DFT results

formula	system	method	remark	film thickness from the topmost atom of the uncoated substrate to the topmost atom of the monolayer, ignoring hydrogen [Å]
bare Pt(111) substrate	ordered monolayer of the carboxylic acid C7H6O2 (R-COOH → RCOO* + ½ H2, R = phenyl), 4.28 molecules per square nanometre, with 2 in the computational cell	rev-vdW-DF2	this kind of calculation missed its lab check	6.9
clean NiAl(110) surface	ordered monolayer of the carboxylic acid C12H24O3 (R-COOH → RCOO* + ½ H2, R = 11-hydroxyundecyl), 4.33 molecules per square nanometre, with 1 in the computational cell	rev-vdW-DF2	this kind of calculation missed its lab check	14.3
bare AlN(10-10)	ordered monolayer of the amine C10H6F17N (R-NH2 → RNH2*, R = 1H,1H,2H,2H-perfluorodecyl), 2.59 molecules per nm², 2 per cell	rev-vdW-DF2	this kind of calculation missed its lab check; protons moved, so the layer isn't quite the equation's product	10.4
bare Pd(111) substrate	ordered monolayer of the phosphonic acid C10H6F17O3P (R-PO(OH)2 → RPO3H* + ½ H2, R = 1H,1H,2H,2H-perfluorodecyl), 2.54 molecules per square nanometre, with 1 in the computational cell	rev-vdW-DF2	this kind of calculation missed its lab check; r2SCAN+rVV10's magnetism here may be an artefact; without spin, though the layer may be magnetic	12.0
bare rutile SnO2(110)	ordered monolayer of the alcohol C18H38O (R-OH → RO* + H*, R = octadecyl, H* on a surface anion), 3.11 molecules per nm², 2 per cell	rev-vdW-DF2	this kind of calculation missed its lab check; sensitive to the slab's thickness	12.8
clean GaN(101̄0) surface	ordered monolayer of the carboxylic acid C12H24O2 (R-COOH → RCOO* + H*, R = undecyl, H* on a surface anion), 4.06 molecules per square nanometre, with 2 in the computational cell	rev-vdW-DF2	this kind of calculation missed its lab check	12.8
bare θ-TaN(0001), ending in Ta	ordered monolayer of the thiol C8H18S (R-SH → RS* + ½ H2, R = octyl), 3.84 molecules per nm², 2 per cell	rev-vdW-DF2	this kind of calculation missed its lab check	8.7
bare MgO(100)	ordered monolayer of the alcohol C10H5F17O (R-OH → RO* + H*, R = 1H,1H,2H,2H-perfluorodecyl, H* on a surface anion), 2.84 molecules per nm², 1 per cell	rev-vdW-DF2	this kind of calculation missed its lab check; protons moved, so the layer isn't quite the equation's product	12.4
bare Rh(111) substrate	ordered monolayer of the alkyne C12H5F17 (R-C≡CH → RCC* + ½ H2, R = 1H,1H,2H,2H-perfluorodecyl), 2.3 molecules per square nanometre, with 1 in the computational cell	rev-vdW-DF2	this kind of calculation missed its lab check	10.3
4H-SiC(0001), with one OH on each top Si atom	ordered monolayer of the silanetriol C4H12O3Si (O-H* + R-Si(OH)3 → O-Si(OH)2R* + H2O, R = butyl), 3.49 molecules per nm², 2 per cell	rev-vdW-DF2	this kind of calculation missed its lab check; on the hexagonally stacked one of this polytype's two terraces; the silanes aren't cross-linked	6.3
bare ZrN(100)	ordered monolayer of the phosphonic acid C4H11O3P (R-PO(OH)2 → RPO3H* + ½ H2, R = butyl), 3.18 molecules per nm², 1 per cell	rev-vdW-DF2	this kind of calculation missed its lab check	5.8
clean TiN(100) surface	ordered monolayer of the alcohol C10H5F17O (R-OH → RO* + ½ H2, R = 1H,1H,2H,2H-perfluorodecyl), 3.74 molecules per square nanometre, with 2 in the computational cell	rev-vdW-DF2	this kind of calculation missed its lab check	14.4
clean RuAl(110) surface	ordered monolayer of the phosphonic acid C6H2F5O3P (R-PO(OH)2 → RPO3H* + ½ H2, R = pentafluorophenyl), 3.99 molecules per square nanometre, with 2 in the computational cell	rev-vdW-DF2	this kind of calculation missed its lab check; r2SCAN+rVV10's magnetism here may be an artefact	8.7
bare monoclinic HfO₂(001) substrate	ordered monolayer of the thiol C7H8S (R-SH → RS* + H*, R = benzyl, H* on a surface anion), 3.79 molecules per square nanometre, with 2 in the computational cell	rev-vdW-DF2	this kind of calculation missed its lab check	5.3
bare Re(0001) substrate	ordered monolayer of the thiol C10H5F17S (R-SH → RS* + ½ H2, R = 1H,1H,2H,2H-perfluorodecyl), 3.05 molecules per square nanometre, with 1 in the computational cell	rev-vdW-DF2	this kind of calculation missed its lab check	12.5
uncoated rutile-phase TiO₂(110)	ordered monolayer of the phosphonic acid C4H11O3P (R-PO(OH)2 → RPO3H* + H*, R = butyl, H* on a surface anion), 5.23 molecules per square nanometre, with 2 in the computational cell	rev-vdW-DF2	this kind of calculation missed its lab check; sensitive to the slab's thickness; not every molecule is bonded to the surface; protons moved, so the layer isn't quite the equation's product	7.4
bare β-Mo₂N-type tetragonal W₂N(001)	ordered monolayer of the carboxylic acid C5H10O2 (R-COOH → RCOO* + ½ H2, R = butyl), 5.46 molecules per square nanometre, with 1 in the computational cell	rev-vdW-DF2	this kind of calculation missed its lab check	7.0
bare Nb(110)	ordered monolayer of the thiol C10H5F17S (R-SH → RS* + ½ H2, R = 1H,1H,2H,2H-perfluorodecyl), 3.72 molecules per nm², 2 per cell	rev-vdW-DF2	this kind of calculation missed its lab check	14.7
bare tetragonal SrTiO3(001), TiO2-ended	ordered monolayer of the alcohol C10H5F17O (R-OH → RO* + H*, R = 1H,1H,2H,2H-perfluorodecyl, H* on a surface anion), 1.65 molecules per nm², 1 per cell	rev-vdW-DF2	this kind of calculation missed its lab check	8.3
bare Ni(111)	ordered monolayer of the sulfonic acid C4H10O3S (R-SO3H → RSO3* + ½ H2, R = butyl), 3.21 molecules per nm², 1 per cell	rev-vdW-DF2	this kind of calculation missed its lab check	6.1
bare wurtzite ZnO(10-10)	ordered monolayer of the phosphonic acid C11H25O3P (R-PO(OH)2 → RPO3H* + H*, R = undecyl, H* on a surface anion), 2.98 molecules per nm², 1 per cell	rev-vdW-DF2	this kind of calculation missed its lab check	10.7
bare CoSi2(111), ending in a Si-Co-Si trilayer	ordered monolayer of the thiol C10H5F17S (R-SH → RS* + ½ H2, R = 1H,1H,2H,2H-perfluorodecyl), 2.34 molecules per nm², 2 per cell	rev-vdW-DF2	this kind of calculation missed its lab check	10.7
bare Ti(0001) substrate	ordered monolayer of the amine C10H6F17N (R-NH2 → RNH2*, R = 1H,1H,2H,2H-perfluorodecyl), 3.37 molecules per square nanometre, with 1 in the computational cell	rev-vdW-DF2	this kind of calculation missed its lab check; r2SCAN+rVV10's magnetism here may be an artefact; without spin, though the layer may be magnetic	14.3
bare Co(0001) substrate	ordered monolayer of the carboxylic acid C12H25NO2 (R-COOH → RCOO* + ½ H2, R = 11-aminoundecyl), 3.81 molecules per square nanometre, with 1 in the computational cell	rev-vdW-DF2	this kind of calculation missed its lab check	13.1